DFT results

Ge on the Al site (next to 6 Al, 1 Co, 1 Cu and 4 W) in orthorhombic W4CoCuAl10 (Pmmm, orthorhombic) (5% Ge substitution) was studied in PBEsol+DMFT, where its long-time d-shell moment in the paramagnet (maximum over sites) equals 1.202 Bohr magnetons and its largest instantaneous d-electron local moment equals 1.664 Bohr magnetons.